gaseous butanethiol (BuSH), S atom (bonded to H and C), isolated, in vacuum by r²SCAN ΔSCF on r²SCAN+rVV10 geometries => E<sub>B</sub>(S 2p3/2) (E<sub>vac</sub> = 0, calibrated to one experimental line) 169.04 eV, S 2p3/2 XPS peak shift in binding energy, referenced to S with 2 bonded H neighbours in H<sub>2</sub>S vapour -1.16 eV, S 2p3/2 BE shift, initial-state part (reference: S bonded to 2 H in gas-phase H<sub>2</sub>S) -0.46 eV, S 2p3/2 core-level shift minus its initial-state part, relative to S bonded to 2 H in gas-phase H<sub>2</sub>S -0.70 eV
uncovered (111) face of copper, S atom (in CH3S; bonded to C, and to 2 Cu of the surface; one of 2 alike) of reacted Me2S2 (split into 2 × CH3S (on Cu)), surface concentration Γ = 1.14 nm⁻² by PBEsol ΔSCF on r²SCAN+rVV10 geometries (remark: its lab check passed, but had no case like this; other products may be lower) => binding energy E<sub>b</sub> of the sulfur 2p3/2 level with respect to the Fermi energy after calibration to one experimental line 161.87 eV
uncovered (0001) face of cobalt, S atom (in C6H5S; bonded to C, and to 2 Co of the surface) of reacted PhSH (split into C6H5S (on Co) and H (on Co)), surface concentration Γ = 1.19 nm⁻² by PBEsol ΔSCF on r²SCAN+rVV10 geometries (remark: its lab check passed, but had no case like this; other products may be lower) => binding energy E<sub>b</sub> of the sulfur 2p3/2 level with respect to the Fermi energy after calibration to one experimental line 162.38 eV
pristine TiN (100) facet, S atom (bonded to H and C, and to Ti of the surface) of intact adsorbed HexSH, surface concentration Γ = 0.86 nm⁻² by PBEsol ΔSCF on r²SCAN+rVV10 geometries (remark: its lab check passed, but had no case like this) => binding energy E<sub>b</sub> of the sulfur 2p3/2 level with respect to the Fermi energy after calibration to one experimental line 164.31 eV